Calculated properties

r2SCAN+rVV10 gives the (0001) surface of Hf2TeI2 in R3m an E_surf of 0.1 J/m².

r2SCAN+rVV10 gives AsMo4Se23Ta8 in P1 a site magnetic moment (max.) of 0.08 μB, a magnetic polarization J of 0.00 T, an absolute value of the spin polarization at EF of 0.00 % and an energy gain of the FM state over the most stable alternative spin configuration of -17 meV per magnetic atom.

r2SCAN gives Ac4Be3O9 in I213 a ΔHf of -3.2 eV per atom.

r2SCAN gives BaCu10MnSb4S13 in Fmm2 a volume of 20 Å^3/atom.

r2SCAN predicts that Cd3Sb2O6 in Pbam has a calculated density of 5.30 g/cc, a decomposition energy ΔEd (compound minus competing phases) of 35 meV per atom and an E_coh of 3.61 eV per atom.

r2SCAN+rVV10 gives the (0001) surface of YbCl2 in P-3m1 an E_surf of 0.1 J/m².

r2SCAN predicts that Ga3Nd3O12Sc2 in Ia-3d (remark: 4f moments left out) has a net magnetic moment μ of 0.0 Bohr magnetons per atom.

r2SCAN+rVV10 predicts that GeNb2S4 in Pmma has a ΔHf of -1.0 eV per atom.